Computed values

When Au4Ge4BiSb3 in P3m1, no. 156 is calculated with TPSS (remark: doubtful: it includes the strain energy of another functional's geometry), the formation energy from the elements is 0.07 eV/atom.
We ran r2SCAN+D3(BJ)-ATM on RbSr2TaO5 in Immm, no. 71 (remark: doubtful: it includes the strain energy of another functional's geometry) and found that its formation energy from the elements is -3.04 eV/atom.